First-principles data

Within transition-state theory on optB88-vdW//r2SCAN+rVV10, the reaction O-H* + Mo(NtBu)2(NMe2)2 → O-Mo(NtBu)2(NMe2)* + HNMe2 (Mo(NtBu)2(NMe2)2 = bis(tert-butylimido)bis(dimethylamido)molybdenum) on a-Ta2O5 (4.7 OH/nm²) (1.27 nm² cell, gas at 10 Pa) (remark: r2SCAN+rVV10 missed its lab check on sticking probabilities; a lower, reacted state exists; an upper limit; no saddle was found; one patch of a glass that a learned potential made; the slab has a lower form) is found to have a log10 of the reaction probability per collision (250 °C) of 0.0.